DFT results

formula, system, method, remark, height of the +2/0 charge-state transition level above the valence band maximum of monoclinic HfO2 [eV]
Ge on Hf's site near the interface of monoclinic HfO2(001) on amorphous SiO2, "interface 2 + 0.5 Å into m-HfO2, 7 oxygen neighbours", DFT (r2SCAN), one site in one model; involves a charge at which the stack's own anions bond to each other; the same calculation in HSE06 missed its lab check, 0.39